{"formula": "ZrAgAl", "sg": "P63/mmc", "xc": "PET-MAD-S 1.6 (machine-learned potential)", "bulk modulus [GPa]": 104}
{"formula": "SrPdCuAsSb", "sg": "P4/nmm", "xc": "vdW-DF3-opt1", "remark": "doubtful: it includes the strain energy of another functional's geometry", "energy of formation [eV per atom]": -0.65}
{"formula": "rubidium chloride (RbCl)", "sg": "R3m", "case": "S_{Cl} (site 2 of 2), dopant: S, 12.5%", "xc": "GGA-PBEsol", "net spin moment of the cell [μB]": 1}
{"formula": "Ag4Al7", "sg": "P1", "case": "Mg_{Ag} (site 2 of 4), 1 out of 12", "xc": "HISS", "density of states within about 0.4 eV of the Fermi level [states/eV per atom]": 0.251}
{"formula": "Ag2BiSbF8", "sg": "I4/mmm", "xc": "PET-MAD-S 1.6 (machine-learned potential)", "remark": "doubtful: the cell and its end members may not have kept one structure", "energy of mixing from AgBiF4 and AgSbF4 in the P4/mmm structure [meV/atom]": 1.212}
{"formula": "TaRu2Pt", "sg": "P4/mmm", "case": "Ta_{Pt} (q = 0), supercell size: 32 atoms", "xc": "r²SCAN", "mean outward shift of the defect site's first shell of neighbours [Å]": 0.023, "largest shift of a host atom [Å]": 0.102}
{"formula": "Ta3WRu2", "sg": "Imma", "xc": "r²SCAN", "volume [Å³ per atom]": 16.0}
{"formula": "Ga3Se4", "sg": "P-43m", "case": "neutral Se vacancy, 28-atom cell", "xc": "GGA-PBEsol", "density of states within about 0.4 eV of the Fermi level [states/eV per atom]": 0.066}
{"formula": "Cr3Si-type triniobium aluminide", "case": "Be_{Al}, 1 out of 8", "xc": "MS1", "remark": "doubtful: it includes the strain energy of another functional's geometry", "substitution energy [eV]": 1.26}
{"formula": "BaSr2S3", "sg": "Immm", "case": "O_{S} (site 1 of 2), 1 out of 15", "xc": "r²SCAN", "substitution energy [eV]": -0.01}
{"formula": "IrBiS (100) surface", "sg": "Pca21", "case": "12.3 Å thick film", "xc": "GGA-PBEsol", "calculated band gap [eV]": 0.00}
{"formula": "Ca2Ru3O8", "sg": "C2/m", "case": "V_{Ca} (q = 0), supercell size: 26 atoms", "xc": "r²SCAN", "density of states within about 0.4 eV of the Fermi level [states/eV per atom]": 0.412, "spin polarisation near the Fermi level [%]": -16.53, "net spin moment of the cell [μB]": 4.767, "largest spin moment on one atom [μB]": 0.812}
{"formula": "In3Ga5P5As3", "sg": "Pmm2", "case": "neutral As-on-In antisite (next to 4 P), 32-atom cell, from the pure elements", "xc": "r²SCAN", "defect formation energy [eV]": 2.32}
{"formula": "Bi3SbS6", "case": "(110) film, about 8 Å thick (on the ordered crystal's own axes), with Te for the outermost S", "xc": "HSE", "calculated smallest direct gap [eV]": 1.036}
{"formula": "TlSe-type thallium indium ditelluride (101) surface", "case": "10.8 Å thick film", "xc": "LDA", "ionization potential [eV]": 4.84}
{"formula": "pentatungsten trisilicide (W5Si3)", "sg": "C2/c", "case": "Cd_{W} (6-fold site), 1 out of 20", "xc": "r2SCAN+SOC", "remark": "doubtful: it includes the strain energy of another functional's geometry", "substitution energy [eV]": 3.09}